Computed values

* Pd₄CaSi₁₂ in Im-3, cubic: r²SCAN plasma frequency 3.85 eV, rms Fermi velocity 4.55 ×10⁵ m/s, resistivity times mean free path 16.1 ×10⁻¹⁶ Ω m²
* Ag₂Mg₃Sc in P6₃/mmc, hexagonal: r²SCAN electrons per atom (filled shells, Sc 3d) 2.0, band centre from the Fermi level (filled shells, Sc 3d) -1.23 eV, electrons per atom (filled shells, Ag 4d) 9.8, band centre from the Fermi level (filled shells, Ag 4d) -5.25 eV
* C₁₃H₁₁NO₅S in P-1, triclinic: r2SCAN+rVV10 electrons per atom (filled shells, C 2p) 2.6, band centre from the valence band top (filled shells, C 2p) -4.65 eV, electrons per atom (filled shells, H 1s) 0.7, band centre from the valence band top (filled shells, H 1s) -5.06 eV, electrons per atom (filled shells, O 2p) 4.5, band centre from the valence band top (filled shells, O 2p) -3.55 eV
* Rh₂ZrSr in P4/mmm, tetragonal: r²SCAN electrons per atom (filled shells, Zr 4d) 2.8, band centre from the Fermi level (filled shells, Zr 4d) -2.90 eV, electrons per atom (filled shells, Rh 4d) 8.6, band centre from the Fermi level (filled shells, Rh 4d) -2.41 eV